compound & symmetry & system & measured & method & remark & result \\
\hline
Y4SiSe3 & I4/mmm & - & - & r²SCAN & - & net spin moment 0.0 μB/atom \\
Ag2CuTaTe4 & P-42m, #111 & - & - & r2SCAN+rVV10 & - & formation energy from the elements -0.2 eV atom⁻¹ \\
LiAl12 & I4/mmm & - & - & r²SCAN & - & net spin moment 0.0 μB/atom \\
LaI3 & Cmcm & (021) surface & - & r2SCAN+rVV10 & - & surface energy σ 0.2 J m-2 \\
Hf6Fe5Ir & Cmmm, #65 & - & - & r²SCAN & - & incompressibility 168 GPa \\
PbSn(BO3)2 & R-3, #148 & - & - & HSE & - & volume per atom 12 A^3/atom \\
Sc2SiS & I41/amd, #141 & - & - & r²SCAN & - & net spin moment 0.0 μB/atom \\
zincblende BeTe & - & - & - & r2SCAN with spin-orbit coupling & - & r2SCAN VBM valley splitting 0.000 meV \\
Nb3Be3C & Fd-3m, #227 & - & - & r²SCAN & - & weighted surface energy γ̄ (Wulff shape) 2.30 J m-2; equilibrium morphology flatness 1; particle elongation (Gibbs–Wulff construction) 1; sphericity of the equilibrium crystal shape 0.96; formation energy of a 5 nm nanoparticle -0.046 eV atom⁻¹ \\
ZrSiO3 & R-3 & - & - & r2SCAN+U+rVV10 & - & ρ 4.59 g/cc; energy relative to competing phases 443 meV per atom \\
Pd6SnSb (101) & P4/mmm, #123 & sites: 2 & - & RPA, on RPBE's structures & - & RPA adsorption energy of H -0.53 eV; adsorption energy of CO in the random phase approximation -1.28 eV; RPA adsorption energy of H relative to that of CO 0.75 eV \\
KLaP2S6 & P21/c, #14 & - & - & HSE & - & calculated smallest valence-to-conduction band separation at the same k-point 3.98 eV \\
Zr6CN & P-31c, #163 & ion: Cu, by: interstitial, directions: 1 & - & a learned potential (on structures that it relaxed and DFT didn't) & - & MLFF-predicted migration energy Em of Cu_i along the easiest route 2.03 eV \\
Ti4SnN2 (130) & Cmcm, #63 & - & - & the study of adsorption in HSE06 (starting from r2SCAN's structures) & - & hybrid-DFT (HSE06) adsorption energy for *Cl -2.522 eV \\
Ru3IrO8 & Immm, #71 & Vac_O^0 & - & r²SCAN & - & total magnetic moment change ΔM upon vacancy formation -0.16 μ_B \\
K4Zr5O12 & P-3m1, #164 & - & - & r²SCAN & - & formation energy from the elements -3.2 eV atom⁻¹ \\
Tm2MoAl3 & R-3m, #166 & - & - & r²SCAN & 4f moments left out; the magnetic order is undecided & net spin moment 0.1 μB/atom \\
Ca3V2O7 & Cmc21, #36 & - & - & r²SCAN & the magnetic order is undecided & largest site-resolved magnetic moment 0.85 μ_B; μ0M 0.17 T \\
Sr8P5F (121) & I-4, #82 & - & - & r2SCAN+rVV10 & may be polar & surface energy σ 0.7 J m-2 \\
V4GaC3 & P63/mmc & - & - & r²SCAN & - & volume per atom 10 A^3/atom \\
Sc3TiNi4 & P4/mmm & - & - & r²SCAN & - & incompressibility 127 GPa \\
Gd3NbO7 & Cmcm & (011) surface & - & HSE06, as a correction to r2SCAN+rVV10 & the crystal distorts in a learned potential & IP_HSE06 6.98 eV; hybrid-functional (HSE06) electron affinity at the most stable facet 2.69 eV \\
α-SrTa2O6 & - & - & band gap = 4.4 eV (orthorhombic) & HSE & - & calculated smallest valence-to-conduction band separation at the same k-point 4.82 eV; ρ 7.63 g/cc; energy relative to competing phases -28 meV per atom \\
Pt2S3 & R-3m, #166 & - & - & r2SCAN+rVV10 & - & ρ 8.97 g/cc; energy relative to competing phases 77 meV per atom; cohesive energy Ec 4.69 eV atom⁻¹; total density of states (TDOS) at EF 0.21 per eV per atom \\